DFT results

greenockite (CdS), Zn_Cd defect by DD-RSH-CAM (remark: a charge may not be stable; a further charge may be stable) -> most positive thermodynamically stable charge state 2 e, minimum stable charge q_min 0.00 e
amorphous gallium zinc oxide with an atomic Ga:Zn ratio of 1:5, Ga atom (neighbours O at 1.84, 1.86, 1.86 and 1.87 Å; nearest metal Zn at 3.00 Å; 4.69 Å from the defect) at an O vacancy (charge +1; the missing O was bonded to 1 Ga and 2 Zn; nearest metals Zn at 1.5 Å, Zn at 1.8 Å, Ga at 2.9 Å, Zn at 3.0 Å and Zn at 3.5 Å) by r²SCAN (remark: a learned potential made the glass; it may ionize in a larger cell; this form is never the stable one in HSE06) -> s-orbital spin population in the atom's PAW sphere 0.009 electrons, p spin population ρ_p inside the atom's PAW sphere 0.009 electrons, d-orbital spin population in the atom's PAW sphere 0.001 electrons
low-density a-InGaZnO4 (ρ = 5.53 g/cm³), Zn atom (neighbours O at 1.93, 1.95 and 1.98 Å; H at 1.70 Å; nearest metal Ga at 3.07 Å; 1.7 Å from the defect) at an O vacancy holding two H (charge 0; as two H on metals; the missing O was bonded to 2 In and 1 Zn; nearest metals In at 2.0 Å, Zn at 2.1 Å, In at 2.1 Å, Zn at 3.6 Å and Zn at 3.6 Å) by HSE06 on r2SCAN geometries (remark: such values missed their lab check; a learned potential made the glass) -> ⁶⁷Zn quadrupole coupling constant (C_Q) -6.7 MHz, η (EFG) 0.88
one Ru atom incorporated in the a-SiC:H network with 42% H, charge 0, mean over cells by r²SCAN (remark: the glass is a bond-switching model) -> net spin moment at the migration saddle point 0 μ_B, Ru nearest-neighbor distance at the top of the migration barrier 1.78 angstrom, strain energy of the glass at the transition state of migration 4.90 eV
amorphous SiO2 with 4.1 OH/nm², reaction [C8H11O2Si]* + Ru(tmm)(CO)3 → [C8H11O2Si]Ru(tmm)(CO)2* + CO (Ru(tmm)(CO)3 = tricarbonyl(trimethylenemethane)ruthenium) at a full inhibitor layer of trimethoxy(phenyl)silane (bound by SiPh(OMe)3 + H* → SiC8H11O2* + CH4O; 2.1 per nm²), 1.45 nm² cell by r2SCAN+rVV10 (remark: not checked against measurements; one patch of a glass that a learned potential made; the slab has a lower form) -> final-state energy with products adsorbed, relative to reactants at infinite separation 0.93 eV, ΔE, separated reactants → separated products 1.02 eV
amorphous Al2O3 with 7.2 OH per nm², Ti atom (bonded to 4 Cl, and to 2 O of the surface) of intact adsorbed TiCl4, coverage 0.90 per nm² by r2SCAN ΔSCF on r2SCAN+rVV10 geometries (remark: its lab check passed, but had no case like this; one small patch, and a learned potential made the glass; the surface is metastable, as it has a lower form; its calibration, in a metal, may not carry over; less sure, as electrons probably drifted into a level that the hole pulls down; less sure for a transition metal in a compound) -> Ti 2p3/2 binding energy (referenced to the vacuum level of the adsorbate-free surface, calibrated to one measured line) 463.24 eV
B20 RhSi in P2_13, #198 by r²SCAN (remark: not checked against measurements) -> closed hole pocket share of the Fermi surface area 51 %, fraction of the total Fermi surface area in closed electron pockets 48 %
B-doped wurtzite Al0.67Sc0.33N with B on 16.7% of cation sites, (0001) film at -2% biaxial strain, one quasi-random Al24Sc16B8N48 cell, uniform polarization reversal through the layered hexagonal structure by r²SCAN (remark: not checked against measurements) -> energy barrier for polarization reversal 295.6 meV per formula unit, ΔE between final and initial polarization states, E_final − E_initial, with dopants kept on their original sites 22.1 meV per formula unit
(0001)-oriented wurtzite-phase ZnO, surface-hydroxylated to 5.6 bridging OH groups/nm², Zn atom (in HOZn; bonded to O, and to 2 O of the surface) of the adsorbed product of the step O-ZnEt* + H2O → O-Zn(OH)* + C2H6 (earlier: ZnEt2 binds at O-H and loses Et as C2H6), coverage 0.92 per nm² by PBEsol ΔSCF on r2SCAN+rVV10 geometries (remark: its lab check passed, but had no case like this; the slab has an unscreened polarization field; the slab's own field lowers the top's lines by roughly 0.2 eV against the substrate's; its calibration, in a metal, may not carry over; the product may have lower forms) -> Zn 2p3/2 binding energy (referenced to the vacuum level of the adsorbate-free surface, calibrated to one measured line) 1024.98 eV
single Hf atom on unsupported graphene with a six-carbon pore, one hexagon in size, whose 6 pore-edge atoms are substituted by N by r2SCAN+rVV10 (remark: not checked against measurements; the atom falls into the opening, which then holds it; leaving the opening costs more) -> through-plane migration barrier across the sheet from the landing site 0.00 eV
bare W(110) slab, reaction Mo(NMe2)4 → Mo(NMe2)3* + NMe2* (Mo(NMe2)4 = tetrakis(dimethylamido)molybdenum), 1.13 nm² cell by rev-vdW-DF2//r2SCAN+rVV10 (remark: not checked against measurements; other bonds change too) -> final-state energy with products adsorbed, relative to reactants at infinite separation -5.02 eV
wet-etch step in which aqueous OH⁻ breaks the Ge-Sn bond of the GeSn cluster model GeF3-SnH3, 3 further explicit waters, etchant at 1 mol/L, associative path by PBE0-D3(BJ)/SMD//B3LYP-D4 (remark: this method missed its lab check; the change with temperature is unreliable) -> per-bond log10 TST rate (rate in s⁻¹) for 1 M etchant at T = 80 °C -2.2
Mo/Ti/Mo structure with (110)-oriented bcc Mo on both sides of 4 monolayers of (0001)-oriented hcp Ti, listed from the bottom up, matched at 15:14:15 surface cells, strained by up to 0.9%, close-packed rows parallel by RPBE (remark: the same calculation in r2SCAN missed its lab check; an idealized interface) -> W_ad of the Ti/upper Mo interface 4.25 J/m2
F transfer from adsorbed SiClF2 to the Mo/Si-terminated tetragonal MoSi2(110) surface to give SiClF* and F* by rev-vdW-DF2 (remark: this method missed its lab check) -> E_TS − E_IS, with the adsorbed reactant as initial state 0.88 eV
isolated Li⁰–Se⁰ atom pair, lowest electronic state found, relative to the separate atoms by scalar-relativistic LDA (remark: not checked against measurements) -> interaction potential at an internuclear distance of 0.1 Å 7173.5 eV, interaction potential at an internuclear distance of 0.125 Å 4985.6 eV, interaction potential at an internuclear distance of 0.15 Å 3613.9 eV, interaction potential at an internuclear distance of 0.2 Å 2058.4 eV, interaction potential at an internuclear distance of 0.25 Å 1276.5 eV, interaction potential at an internuclear distance of 0.3 Å 850.6 eV
[In(NH3)2(H2O)4]3+ = [In(NH3)2(OH)(H2O)3]2+ + H+ (aqueous) by ωB97M-V/SMD//B3LYP-D4 with 12 explicit outer waters (remark: this method missed its lab check; the method's mean absolute error on like measurements is 1.6 log units) -> acid dissociation constant (pKa) at 25 °C 1.4, standard Gibbs free energy of reaction at 25 °C 8.0 kJ mol⁻¹